Calculated properties

Within r2SCAN meta-GGA, interstitial Mo in MgZnO2 (Pmc21) (an ordered alloy) (remark: the guest may have taken a host atom's site; this charge state isn't settled) is found to have a d_min(Mo–O), q = +4 of 1.80 Å.